With transition-state theory on rev-vdW-DF2//r2SCAN+rVV10 (no better than guessing on published processes), we obtain for the initial uptake of dicarbonyl(methylcyclopentadienyl)(nitrosyl)molybdenum with no inhibitor on bare Mo(110) vs. β-Si₃N₄(0001) (6.0 nm⁻² OH, 6.0 nm⁻² NH) (10 Pa precursor partial pressure) (remark: this method missed its lab check on sticking probabilities; first steps on ideal surfaces, not a film's selectivity; the slab has a lower form; this approach missed its lab check on selectivity; uptake on Mo(110) may be too high; uptake on hydroxylated Si3N4 may be too high) a log10 of the uptake rate on Mo(110) over that on hydroxylated Si3N4 (150 °C) of 16.4, a log10 of the uptake rate on Mo(110) over that on hydroxylated Si3N4 (250 °C) of 14.4 and a log10 of the uptake rate on Mo(110) over that on hydroxylated Si3N4 (350 °C) of 13.0.